Computed values

| Formula | Method | Remark | Bond dissociation enthalpy at 298 K [kJ/mol] |
|---|---|---|---|
| gas-phase reaction Sn(OiPr)2 → Sn(OiPr) + OiPr | ωB97M(2)//PBE0-D3(BJ) | not checked against measurements | 357.1 |
| gas-phase reaction Mo(MeCp)(CO)2(NO) → Mo(MeCp)(CO)(NO) + CO | r2SCAN-D4//PBE0-D3(BJ) | this method missed its lab check | 236.7 |